DFT results

formula, case, theory, remark, result
RuAl(110)/FE-Hf0.5Zr0.5O2(001) (Pca2_1)/RuAl(110) junction at zero bias (short circuit), "8 cation planes thick, ordered alloy, CsCl-type RuAl strained to fit the film, abrupt single-domain model, polarization counted from cubic fluorite, with 1/2 N added for each outermost cation at its top interface, polarized toward the top interface, at the interface that the polarization points toward", r2SCAN+rVV10, not checked against measurements, "N_contacts/A for N(film)–Ru(electrode) 7.6 per nm²; closest N(film)···Ru(electrode) contact 2.08 Å; avg. contact length, film N to electrode Ru 2.13 Å; N_contacts/A for O(film)–Ru(electrode) 5.0 per nm²; closest O(film)···Ru(electrode) contact 2.14 Å; avg. contact length, film O to electrode Ru 2.22 Å"
"shorted metal/Al0.67Sc0.33N/metal structure ((0001)-oriented wurtzite film, Ru(0001) electrodes)", "8 cation planes thick, ordered alloy with zigzag chains of the rarer cation, hcp Ru strained to fit the film, abrupt single-domain model, with 1/3 N added for each outermost cation at its top interface, polarized toward the top interface, at the interface that the polarization points toward", r2SCAN+rVV10, not checked against measurements, "N_contacts/A for N(film)–Ru(electrode) 10.9 per nm²; closest N(film)···Ru(electrode) contact 1.95 Å; avg. contact length, film N to electrode Ru 1.98 Å; N_contacts/A for Al(film)–Ru(electrode) 8.4 per nm²; closest Al(film)···Ru(electrode) contact 2.79 Å; avg. contact length, film Al to electrode Ru 3.02 Å"